Calculated properties

r2SCAN+D4 gives monoclinic ordered Hg0.75Cd0.25Cl (space group C2/m) a formation energy of -0.81 eV per atom.

r2SCAN gives orthorhombic manganese iron silicide Mn2Fe2Si (space group P212121) a formation energy of -0.14 eV per atom.

HSE06 predicts that orthorhombic beryllium chromium oxide BeCr3O6 (space group Pmn21) has a formation energy of -2.32 eV per atom.

r2SCAN predicts that orthorhombic yttrium actinium palladium selenide YAcPdSe3 (space group Cmcm) has a formation energy of -1.90 eV per atom.

r2SCAN gives AgFe3Se5 (space group Cm) a formation energy of -0.29 eV per atom.

r2SCAN+U gives orthorhombic magnesium platinum oxide MgPtO3 (space group Fddd) a formation energy of -1.58 eV per atom.

r2SCAN+U predicts that rhombohedral iron chromium oxide Fe3CrO6 (space group R32) has a formation energy of -1.86 eV per atom.

r2SCAN+U gives tetragonal sodium lanthanum cobalt oxide NaLaCoO3 (space group P4/mmm) a formation energy of -2.29 eV per atom.

PBE gives tetragonal Hf-Ga compound HfGa4 (space group I4/mmm) a formation energy of -0.29 eV per atom.

r2SCAN predicts that Li3SbS4 (space group P-421c) has a formation energy of -0.85 eV per atom.

HSE06 predicts that hexagonal thallium lanthanum oxide TlLaO2 (space group P63/mmc) has a formation energy of -2.26 eV per atom.

r2SCAN+rVV10 gives HTT NiLa2O4 a formation energy of -3.03 eV per atom.

r2SCAN gives orthorhombic rubidium nickel rhodium oxide Rb4Ni3RhO8 (space group Amm2) a formation energy of -1.25 eV per atom.

r2SCAN+rVV10 gives TlAg2CuTe2 (space group C2/m) a formation energy of -0.12 eV per atom.

PBE predicts that beta′-AlTiNi2 has a formation energy of -0.62 eV per atom.

r2SCAN gives hexagonal U-Rh-Au-Zn compound U3Rh2AuZn3 (space group P-62m) a formation energy of -0.45 eV per atom.

r2SCAN gives trigonal SnCsIO6 (space group P312) a formation energy of -1.15 eV per atom.

r2SCAN+U predicts that orthorhombic potassium ferrate(V) (space group Fmm2) has a formation energy of -1.50 eV per atom.

r2SCAN predicts that monoclinic KPtO4B (space group P21/m) has a formation energy of -1.61 eV per atom.

r2SCAN+U predicts that tetragonal magnesium aluminum vanadium oxide MgAlVO4 (space group P41) has a formation energy of -3.01 eV per atom.

r2SCAN predicts that tetragonal potassium ruthenium tantalum oxide K2RuTaO6 (space group P4/mmm) has a formation energy of -2.14 eV per atom.

r2SCAN gives orthorhombic Zr-Ti compound Zr8Ti (space group Pmma) a formation energy of 0.01 eV per atom.

r2SCAN gives Cs2LiMn3F12 (space group R-3m) a formation energy of -3.01 eV per atom.

HSE06 gives trigonal lithium yttrium cadmium arsenide LiYCdAs2 (space group P3m1) a formation energy of -1.00 eV per atom.